Simulation summary

DD-PBE0 on HSE06 geometries predicts that a substitutional N impurity at the O site paired with an O vacancy in hafnia in Pca21 (charge 0, spin 1/2, on the O site with 3 Hf at a mean 2.10 Å and the O site with 4 Hf at a mean 2.18 Å, about C1 symmetry, nucleus: Hf with 6 O at 2.06 to 2.26 Å and 1 N at 2.14 Å, 6.39 Å from the atom with the most spin) (remark: hardly checked against measurements for such a metal; the electron may be partly the host's own; the orbital term is left out, and may be large; the isotropic part lacks core polarization) has an isotropic ¹⁷⁷Hf hyperfine coupling a of 26.9 MHz and an axial ¹⁷⁷Hf hyperfine coupling b (A∥ = a + 2b) of 0.89 MHz.